Calculated properties

r²SCAN+rVV10//rev-vdW-DF2 run on the reaction Ru(C6H6)(chd)* → Ru(chd)* + C6H6* on Ru(10-15) precovered with 11.8 H per nm², 1.69 nm² cell, chd: 1,3-cyclohexadiene (remark: the same calculation in rev-vdW-DF2 missed its lab check on clean surfaces' barriers) finished: Ea,app (from the gas-phase reactant) = -2.76 eV
GGA-PBEsol run on β-Si3N4(0001) covered with NH2 (6.0 nm⁻²) and NH (6.0 nm⁻²), band of the Si-N stretch of NH2 bonded to Si (the higher in wavenumber of 2 such; 2 modes per cell) at the reacting site after the step N-H* + Hf(NEtMe)4 → N-Hf(NEtMe)3* + HNEtMe, simulation cell of 1.5 nm² (remark: such values missed their lab check in r2SCAN+rVV10; the product may have lower forms) finished: harmonic vibrational frequency (intensity-weighted average) = 842 cm-1